DFT results

CaCu3Ga4 [P4/mmm] by r²SCAN → states at the Fermi level 0.36 per eV per atom
ClErMoO4 [C2/m] by GW (G0W0 from r²SCAN) (remark: 4f levels left out) → theoretical band gap 5.41 eV
Ga5Mn2 [P4/mbm] by r²SCAN → log moment slope with log volume 1.63, hydrostatic bulk modulus 82.3 GPa
CuMg2F6 [P42/mnm] by r²SCAN+U → volume 10.9 Å³ per atom
AlK2O4Sc [I-4] by r²SCAN → mean electron mass 0.49 electron masses
AlCr4Mn [P4/mmm] by r²SCAN → absorption of a small sphere in water (400 to 700 nm) 9.7 μm²/μm³, absorption of a small sphere in water (700 to 1350 nm) 3.8 μm²/μm³
BeGd2Ir2 [Immm], 193Ir Mössbauer spectrum by r²SCAN → isomer shift against Ir metal (Ir) 1.66 mm/s
CrLi4O6Os [C2] by r²SCAN+U → nearest neighbours (Os–O) 1.97 Å, nearest neighbours (Cr–O) 1.99 Å, nearest neighbours (Li–O) 2.05 Å
CsNaMnSe3 [P21/m] by HSE06 → theoretical band gap 0.00 eV
CeO6Ra2Ru [Fm-3m] by r²SCAN → energy of formation -2.69 eV per atom
Li2ZnN2H2 [Pbcn] by r²SCAN shifted to the HSE06 gap → onset of direct absorption at 1 per μm 3.23 eV, theoretical onset above band gap 0.05 eV, onset of direct absorption at 10 per μm 4.13 eV, direct absorption at 589 nm 0.00 per μm, efficiency of an ideal solar cell 0.5 μm thick by direct absorption 2.5 %
Sc4GaAsTe2 [P2/m] by r²SCAN → absorption of a small sphere in water (400 to 700 nm) 14 μm²/μm³, absorption of a small sphere in water (700 to 1350 nm) 7.4 μm²/μm³
B2O6ScTl [R-3] by r²SCAN shifted to the HSE06 gap → onset of direct absorption at 1 per μm 4.55 eV, theoretical onset above band gap 0.56 eV, onset of direct absorption at 10 per μm 4.78 eV, direct absorption at 589 nm 0.00 per μm, efficiency of an ideal solar cell 0.5 μm thick by direct absorption 0.0 %
BiCCaY2 [P4/mmm] by r²SCAN → mean Bader charge (Ca) 1.32 e, mean Bader charge (Y) 1.57 e, mean Bader charge (C) -2.38 e, mean Bader charge (Bi) -2.08 e
Ru3ScY2 [Cmmm] by r²SCAN → mean interband ε2 from 800 to 2500 nm 11
KYCdTe3 [Cmcm] by r²SCAN+rVV10 → energy of formation -1.26 eV per atom
Cl8Cu3Ni [C2/m] by r²SCAN+U+rVV10 → energy above hull 17 meV/atom, density 3.60 g/cm³
Sr4GeTeBr2 [P2/m] by r²SCAN+rVV10 → electrons per atom (filled shells, Ge 4s) 1.7, band centre from the valence band top (filled shells, Ge 4s) -7.14 eV, electrons per atom (filled shells, Ge 4p) 4.5, band centre from the valence band top (filled shells, Ge 4p) -0.76 eV, electrons per atom (filled shells, Te 5s) 1.8, band centre from the valence band top (filled shells, Te 5s) -11.83 eV
Ag2F8InNa [I422] by r²SCAN → energy above hull 6 meV/atom, cohesive energy 3.46 eV/atom, density 5.42 g/cm³
AlPd4YZn2 [R-3m] by r²SCAN → mean Bader charge (Y) 1.75 e, mean Bader charge (Pd) -1.03 e, mean Bader charge (Zn) 0.26 e, mean Bader charge (Al) 1.84 e
AuCo4Ti5 [P4/mmm] by r²SCAN → plasma frequency 3.59 eV, rms Fermi velocity 3.28 ×10⁵ m/s, resistivity times mean free path 13.7 ×10⁻¹⁶ Ω m², lowest plasma frequency 2.82 eV, highest plasma frequency 3.92 eV, resistivity times mean free path along best axis 11.2 ×10⁻¹⁶ Ω m²
NaCoS2 [P-3m1] by r²SCAN → distance to the next valence band 0.01 eV
Sr2MgPd4Zn3 [P-4m2] by r²SCAN → permittivity at 633 nm (ε1) -12, permittivity at 633 nm (ε2) 13
Ba2NdO6Ru [C2/m] by r²SCAN shifted to the HSE06 gap → refractive index at long wavelengths 2.24, electronic permittivity 5.03, refractive index at 589 nm 2.37, birefringence at long wavelengths 0.027, birefringence at 589 nm 0.047, onset of direct absorption at 1 per μm 2.97 eV